tetragonal Fe3Nb2 [I4/mmm] | PET-OMat-S (machine-learned potential) | lowest ω_opt(Γ) (< 0 if imaginary): 106.3 cm^-1
triclinic C6H7BrO3 [P1] | rVV10 | lowest ω_opt(Γ) (< 0 if imaginary): 71.98 cm^-1
MgGa2HfO6 [R3] | SevenNet-0 (machine-learned potential) | lowest ω_opt(Γ) (< 0 if imaginary): 120.1 cm^-1
triclinic C8H5ClN4 [P-1] | rVV10 | lowest ω_opt(Γ) (< 0 if imaginary): 35.18 cm^-1
VCo5Cu2 [I4/mmm] | SevenNet-0 (machine-learned potential) | lowest ω_opt(Γ) (< 0 if imaginary): -27.93 cm^-1
monoclinic silica (SiO2) [P21/c], biaxially strained by -2% in the (001) plane | r2SCAN meta-GGA (remark: doubtful) | lowest ω_opt(Γ) (< 0 if imaginary): 29.00 cm^-1
tetragonal Hg2PoTe [P4/mmm], uniaxial strain ∥ [110]: +3%, transverse dimensions constant | HSE06 hybrid DFT | lowest ω_opt(Γ) (< 0 if imaginary): 10.29 cm^-1
Mn3Ir [I4/mmm] | PET-OMat-S (machine-learned potential) | lowest ω_opt(Γ) (< 0 if imaginary): 113.7 cm^-1
NbCrIr6 [P4/mmm] | SevenNet-l3i5 (machine-learned potential) | lowest ω_opt(Γ) (< 0 if imaginary): 79.94 cm^-1
hexagonal Al6AgCo [P-6m2] | MACE-MPA-0 (machine-learned potential) | lowest ω_opt(Γ) (< 0 if imaginary): -92.60 cm^-1
monoclinic AsSeCl [P21/m] | rev-vdW-DF2 | lowest ω_opt(Γ) (< 0 if imaginary): 65.36 cm^-1 | absorption edge at α = 10 μm⁻¹: 2.087 eV | reflectance R at λ = 589 nm: 38.47 % | index of refraction n for 589 nm light: 4.208 | k at 589 nm: 0.482 | index of refraction n for 193 nm light: 0.648
monoclinic C6H9InF3NO [P21/c] | rVV10 | lowest ω_opt(Γ) (< 0 if imaginary): -29.19 cm^-1